At the optB88-vdW//rev-vdW-DF2 level, an adlayer of Cp on Ni/Si-terminated NiSi(010) (axes b < a < c) (cell cross-section 1.73 nm^2) (remark: not checked against measurements) shows a mean energy of formation per adsorbate from CH₄(g) and H₂(g) at 4.0 per nm² of 5.17 eV. According to r2SCAN+rVV10//rev-vdW-DF2, atomic F adlayer on Si-terminated Mo₃Si(110) (cell cross-section 1.35 nm^2) (remark: not checked against measurements) has an average formation energy per adsorbate with respect to F₂ gas, 0.7 adsorbates/nm² of -4.06 eV, an average formation energy per adsorbate with respect to F₂ gas, 3.0 adsorbates/nm² of -4.05 eV and an average formation energy per adsorbate with respect to F₂ gas, 5.9 adsorbates/nm² of -4.01 eV. According to r2SCAN+rVV10//rev-vdW-DF2, the Si-terminated RhSi(011) surface (MnP type, axes b < a < c) with adsorbed Rh atoms (cell cross-section 1.58 nm^2) (remark: not checked against measurements; the surface itself rearranges; lies above a mixture of thinner and denser layers in rev-vdW-DF2) has an average formation energy per adsorbate at a coverage of 7.6 nm⁻², relative to bulk Rh of 0.47 eV, an average formation energy per adsorbate at a coverage of 10.1 nm⁻², relative to bulk Rh of 0.41 eV and an average formation energy per adsorbate at a coverage of 15.2 nm⁻², relative to bulk Rh of 0.34 eV. According to rev-vdW-DF2, an adlayer of WCp on W(110) (1.14 nm² cell) (remark: not checked against measurements) has an average formation energy per adsorbate at a coverage of 0.9 nm⁻², relative to bulk W and gas-phase CH₄ and H₂ of 4.87 eV, an average formation energy per adsorbate at a coverage of 3.5 nm⁻², relative to bulk W and gas-phase CH₄ and H₂ of 4.24 eV and an average formation energy per adsorbate at a coverage of 5.3 nm⁻², relative to bulk W and gas-phase CH₄ and H₂ of 5.33 eV. At the optB88-vdW//rev-vdW-DF2 level, an adlayer of atomic Si on Si-terminated C49-TiSi2(021) (axes a < c < b) (1.36 nm² cell) (remark: not checked against measurements; lies above a mixture of thinner and denser layers in rev-vdW-DF2) shows a mean energy of formation per adsorbate from SiH₄(g) and H₂(g) at 5.9 per nm² of -0.18 eV, a mean energy of formation per adsorbate from SiH₄(g) and H₂(g) at 7.4 per nm² of -0.14 eV, a mean energy of formation per adsorbate from SiH₄(g) and H₂(g) at 9.6 per nm² of -0.10 eV and a mean energy of formation per adsorbate from SiH₄(g) and H₂(g) at 11.1 per nm² of -0.08 eV. At the rev-vdW-DF2 level, adsorbed layer of H atoms on Al-terminated theta-CuAl₂(001) (cell cross-section 1.46 nm^2) (remark: not checked against measurements) shows an average formation energy per adsorbate with respect to H₂ gas, 21.9 adsorbates/nm² of -0.06 eV. At the rev-vdW-DF2 level, an adsorbed SiF layer on the Si-terminated (210) surface of HfSi (lattice constants b < c < a) (cell cross-section 1.07 nm^2) (remark: not checked against measurements; lies above a mixture of thinner and denser layers in rev-vdW-DF2) shows an adsorbate formation energy, averaged over all adsorbates at 1.9/nm², with respect to HF(g), SiH₄(g) and H₂(g) of -1.44 eV and an adsorbate formation energy, averaged over all adsorbates at 5.6/nm², with respect to HF(g), SiH₄(g) and H₂(g) of -1.46 eV. According to RPBE//rev-vdW-DF2, CHC/NiSi₂(111) adlayer system with Si termination (cell cross-section 1.15 nm^2) (remark: not checked against measurements; the surface itself rearranges) has a mean energy of formation per adsorbate from CH₄(g) and H₂(g) at 6.1 per nm² of 4.16 eV, a mean energy of formation per adsorbate from CH₄(g) and H₂(g) at 7.8 per nm² of 4.28 eV, a mean energy of formation per adsorbate from CH₄(g) and H₂(g) at 8.7 per nm² of 4.37 eV and a mean energy of formation per adsorbate from CH₄(g) and H₂(g) at 13.0 per nm² of 4.57 eV. According to rev-vdW-DF2, an adlayer of atomic F on Si-terminated tetragonal WSi2(112) (1.24 nm² cell) (remark: not checked against measurements; the surface itself rearranges; may be far too high, as forms that rebuild the surface were set aside) has an average formation energy per adsorbate with respect to F₂ gas, 19.3 adsorbates/nm² of -3.73 eV and an average formation energy per adsorbate with respect to F₂ gas, 23.3 adsorbates/nm² of -3.55 eV. At the optB88-vdW//rev-vdW-DF2 level, an adlayer of atomic I on Al-terminated Ni2Al3(10-11) (1.21 nm² cell) (remark: not checked against measurements) shows an average formation energy per adsorbate with respect to I2 gas, 5.8 adsorbates/nm² of -1.95 eV, an average formation energy per adsorbate with respect to I2 gas, 6.6 adsorbates/nm² of -1.81 eV and an average formation energy per adsorbate with respect to I2 gas, 7.4 adsorbates/nm² of -1.73 eV. At the optB88-vdW//rev-vdW-DF2 level, HCOO overlayer on Ru(10-11) (cell cross-section 0.93 nm^2) shows an adsorbate formation energy, averaged over all adsorbates at 7.6/nm², with respect to H₂O(g), CH₄(g) and H₂(g) of 0.49 eV, an adsorbate formation energy, averaged over all adsorbates at 8.6/nm², with respect to H₂O(g), CH₄(g) and H₂(g) of 0.83 eV and an adsorbate formation energy, averaged over all adsorbates at 10.8/nm², with respect to H₂O(g), CH₄(g) and H₂(g) of 1.41 eV. At the optB88-vdW//rev-vdW-DF2 level, the Cl* adlayer on Si-terminated ZrSi₂(021) (cell axes c < a < b) (cell cross-section 0.92 nm^2) (remark: not checked against measurements; the surface itself rearranges; may be far too high, as forms that rebuild the surface were set aside) shows an average formation energy per adsorbate with respect to Cl₂ gas, 9.8 adsorbates/nm² of -2.06 eV and an average formation energy per adsorbate with respect to Cl₂ gas, 10.9 adsorbates/nm² of -1.99 eV. At the r2SCAN+rVV10//rev-vdW-DF2 level, the N(CH₃)₂* adlayer on hexagonal MoSi₂(10-11) (Si termination) (cell cross-section 1.07 nm^2) (remark: not checked against measurements; the surface itself rearranges) shows an adsorbate formation energy, averaged over all adsorbates at 3.7/nm², with respect to CH₄(g), NH₃(g) and H₂(g) of 1.26 eV, an adsorbate formation energy, averaged over all adsorbates at 4.7/nm², with respect to CH₄(g), NH₃(g) and H₂(g) of 1.38 eV, an adsorbate formation energy, averaged over all adsorbates at 5.6/nm², with respect to CH₄(g), NH₃(g) and H₂(g) of 1.58 eV and an adsorbate formation energy, averaged over all adsorbates at 6.6/nm², with respect to CH₄(g), NH₃(g) and H₂(g) of 2.00 eV. At the r2SCAN+rVV10//rev-vdW-DF2 level, an adlayer of atomic Cl on N/Ti-terminated TiN(100) (1.07 nm² cell) (remark: not checked against measurements) shows an average formation energy per adsorbate with respect to Cl₂ gas, 0.9 adsorbates/nm² of -2.90 eV, an average formation energy per adsorbate with respect to Cl₂ gas, 3.7 adsorbates/nm² of -2.69 eV, an average formation energy per adsorbate with respect to Cl₂ gas, 5.6 adsorbates/nm² of -2.57 eV, an average formation energy per adsorbate with respect to Cl₂ gas, 7.5 adsorbates/nm² of -2.42 eV, an average formation energy per adsorbate with respect to Cl₂ gas, 9.3 adsorbates/nm² of -2.23 eV and an average formation energy per adsorbate with respect to Cl₂ gas, 11.2 adsorbates/nm² of -2.05 eV. According to optB88-vdW//rev-vdW-DF2, a layer of adsorbed acetylacetonate ligands on the Al/Co-terminated CoAl(110) surface (1.6 nm² cell, acac: acetylacetonate) (remark: not checked against measurements) has an adsorbate formation energy, averaged over all adsorbates at 1.3/nm², with respect to CH₄(g), H₂O(g) and H₂(g) of 3.36 eV, an adsorbate formation energy, averaged over all adsorbates at 3.1/nm², with respect to CH₄(g), H₂O(g) and H₂(g) of 3.73 eV and an adsorbate formation energy, averaged over all adsorbates at 4.4/nm², with respect to CH₄(g), H₂O(g) and H₂(g) of 4.27 eV. At the r2SCAN+rVV10//rev-vdW-DF2 level, an atomic N overlayer on the Al-terminated γ-TiAl(110) surface (cell cross-section 1.37 nm^2) (remark: not checked against measurements; lies above a mixture of thinner and denser layers in rev-vdW-DF2; the slab's lower magnetic state isn't used) shows an average formation energy per adsorbate with respect to N₂ gas, 4.4 adsorbates/nm² of -1.93 eV. At the RPBE//rev-vdW-DF2 level, adsorbed layer of I atoms on Co/Si-terminated CoSi₂(110) (cell cross-section 1.21 nm^2) (remark: not checked against measurements) shows an average formation energy per adsorbate with respect to I2 gas, 0.8 adsorbates/nm² of -1.05 eV, an average formation energy per adsorbate with respect to I2 gas, 1.6 adsorbates/nm² of -1.01 eV, an average formation energy per adsorbate with respect to I2 gas, 2.5 adsorbates/nm² of -1.00 eV, an average formation energy per adsorbate with respect to I2 gas, 3.3 adsorbates/nm² of -0.99 eV, an average formation energy per adsorbate with respect to I2 gas, 4.1 adsorbates/nm² of -1.00 eV and an average formation energy per adsorbate with respect to I2 gas, 4.9 adsorbates/nm² of -0.96 eV. According to optB88-vdW//rev-vdW-DF2, HCOO overlayer on Pt(111) (cell cross-section 1.29 nm^2) has an adsorbate formation energy, averaged over all adsorbates at 7.8/nm², with respect to H₂O(g), CH₄(g) and H₂(g) of 1.67 eV, an adsorbate formation energy, averaged over all adsorbates at 8.6/nm², with respect to H₂O(g), CH₄(g) and H₂(g) of 1.85 eV and an adsorbate formation energy, averaged over all adsorbates at 9.3/nm², with respect to H₂O(g), CH₄(g) and H₂(g) of 2.06 eV. According to optB88-vdW//rev-vdW-DF2, an amidinate adlayer of MeC(NMe)2 on NiAl(110) terminated by both Al and Ni (1.64 nm² cell, Me-amd: N,N'-dimethylacetamidinate) (remark: not checked against measurements; a forced packing, past saturation) has an adsorbate formation energy, averaged over all adsorbates at 4.3/nm², with respect to CH₄(g), NH₃(g) and H₂(g) of 3.80 eV. At the optB88-vdW//rev-vdW-DF2 level, an adlayer of atomic B on Mo(111) (1.2 nm² cell) (remark: lies above a mixture of thinner and denser layers in rev-vdW-DF2) shows a mean energy of formation per adsorbate from BH₃(g) and H₂(g) at 3.3 per nm² of -1.57 eV, a mean energy of formation per adsorbate from BH₃(g) and H₂(g) at 4.2 per nm² of -1.59 eV and a mean energy of formation per adsorbate from BH₃(g) and H₂(g) at 5.8 per nm² of -1.53 eV. At the optB88-vdW//rev-vdW-DF2 level, an adlayer of atomic Ru on Ru/Si-terminated CsCl-type RuSi(110) (0.97 nm² cell) (remark: not checked against measurements) shows an average formation energy per adsorbate at a coverage of 1.0 nm⁻², relative to bulk Ru of 1.77 eV. According to r2SCAN+rVV10//rev-vdW-DF2, CH₃CH(CH₃)O adsorbed on Si/Ti-terminated Ti₅Si₃(0001) (cell cross-section 1.44 nm^2) (remark: not checked against measurements; the surface itself rearranges; a forced packing, past saturation; run without spin, with rev-vdW-DF2's change with spin added; the program warned about an electronic state) has an adsorbate formation energy, averaged over all adsorbates at 6.3/nm², with respect to CH₄(g), H₂O(g) and H₂(g) of 1.00 eV. At the r2SCAN+rVV10//rev-vdW-DF2 level, N(CH₃)₂/Al₃Ti(110) adlayer system with Al termination (cell cross-section 1.4 nm^2) (remark: not checked against measurements; the surface itself rearranges; may be far too high, as forms that rebuild the surface were set aside) shows an adsorbate formation energy, averaged over all adsorbates at 7.1/nm², with respect to CH₄(g), NH₃(g) and H₂(g) of 2.22 eV. At the RPBE//rev-vdW-DF2 level, atomic I adlayer on Al-terminated RuAl(100) (cell cross-section 1.07 nm^2) (remark: not checked against measurements) shows an average formation energy per adsorbate with respect to I2 gas, 0.9 adsorbates/nm² of -1.76 eV, an average formation energy per adsorbate with respect to I2 gas, 1.9 adsorbates/nm² of -1.71 eV, an average formation energy per adsorbate with respect to I2 gas, 2.8 adsorbates/nm² of -1.68 eV, an average formation energy per adsorbate with respect to I2 gas, 3.7 adsorbates/nm² of -1.64 eV, an average formation energy per adsorbate with respect to I2 gas, 4.7 adsorbates/nm² of -1.53 eV and an average formation energy per adsorbate with respect to I2 gas, 5.6 adsorbates/nm² of -1.42 eV.